Within PBEsol, HfMo₂SiC₄ (P3m1, No. 156) is found to have a minimum optical phonon frequency ω_min at the Γ point (imaginary modes negative) of 77.77 cm⁻¹, a basal-plane resistivity due to electron-phonon scattering at 300 K of 139.8 uOhm cm, an e-ph resistivity at 300 K (I ∥ c) of 358.2 uOhm cm, an electron-phonon mass enhancement parameter λ of 0.884 and an electron MFP at 300 K of 2.664 nm.
Within PBEsol, Nb3W5 (Im-3m) (on the lattice of V3W5) is found to have a minimum optical phonon frequency ω_min at the Γ point (imaginary modes negative) of 165.3 cm⁻¹.
Within PET-OMat-S (machine-learned potential), Ag2Pt3Zn (P4/mmm) is found to have a formation energy of -0.18 eV per atom.
Within BEEF-vdW, SnGe6C (Cm) is found to have a mean atomic volume of 22.2 Å³/atom.
GaGeIO₆ (P312, No. 149) was studied in PBEsol (remark: without LO-TO splitting), where its highest Γ-point phonon frequency equals 620 cm⁻¹.
Ga2Al3N5 (R3m) (-2.4% biaxial strain in the (0001) plane) was studied in PET-OMAD-S (machine-learned potential), where its mean atomic volume equals 10.4 Å³/atom.
Ti₄Ni₄In₂BiSb (I4̄, No. 82) was studied in HSE06, where its calculated minimum direct energy gap equals 0.561 eV.
Mg₂Nb₂Ti (I4/mmm, No. 139) was studied in MACE-MPA-0 (machine-learned potential), where its minimum optical phonon frequency ω_min at the Γ point (imaginary modes negative) equals 65.80 cm⁻¹.
NiPtCu₂ (C2/m, No. 12) was studied in PBEsol, where its magnetization M equals 0.04 μ_B/atom.
Within G0W0+BSE, RbScO2 (P63/mmc) (at 6 GPa) is found to have a real part of the complex refractive index at 589 nm with excitonic effects of 2.026.
MgLa2 (Cmcm) (-1% biaxial strain in the (001) plane) was studied in r2SCAN (remark: without LO-TO splitting), where its highest Γ-point phonon frequency equals 200 cm⁻¹.
Within BEEF-vdW, FeTaCSe₂ (P3m1, No. 156) is found to have a mean atomic volume of 16.8 Å³/atom.
Ag₃PS₄ (Pmn2₁, No. 31) (+1.5% isotropic strain within the (001) plane) was studied in HISS, where its minimum optical phonon frequency ω_min at the Γ point (imaginary modes negative) equals 29.86 cm⁻¹.
Fr₂CsK₃Br₆ (C2/m, No. 12) was studied in r2SCAN+rVV10, where its calculated energy band gap equals 4.61 eV.
KRbAl2Te4 (P2/m) was studied in PET-OMAD-S (machine-learned potential), where its formation energy equals -0.72 eV per atom.
BeZn₂Se₂Te (P3m1, No. 156) was studied in PET-OMAD-S (machine-learned potential), where its formation energy equals -0.58 eV per atom.
LaAuAgGe₂ (I4̄m2, No. 119) was studied in PBEsol, where its compression modulus equals 100 GPa.
Within r2SCAN+rVV10, MoN₂F₄ (P1̄, No. 2) (under 2 GPa) is found to have a mean atomic volume of 14.0 Å³/atom.
Within r2SCAN+SOC, SrMgAg (P4/nmm, No. 129) is found to have a calculated energy band gap of 0.00 eV.
Ba2ScO3F (P4/nmm) was studied in PBEsol (remark: without LO-TO splitting), where its highest Γ-point phonon frequency equals 588 cm⁻¹.
MgZnPb2Br8 (C2/m) (-1.5% uniaxial strain along [010]) was studied in r2SCAN+D3(BJ), where its strain energy equals 0.827 meV atom⁻¹ and its axial stress under uniaxial loading (tensile positive) equals -0.587 GPa.
CdSnAs₂ (P4̄m2, No. 115) (+2.4% isotropic strain within the (001) plane) was studied in r2SCAN, where its strain energy equals 6.697 meV atom⁻¹ and its average in-plane stress (tensile positive) equals 1.584 GPa.
MgZrTeO₆ (P312, No. 149) (+2% isotropic strain within the (112̄0) plane) was studied in PBEsol, where its strain energy equals 4.847 meV atom⁻¹ and its average in-plane stress (tensile positive) equals 3.030 GPa.
Within vdW-DF-C09, BaSrAlTaO6 (F-43m) is found to have a formation energy of -3.40 eV per atom.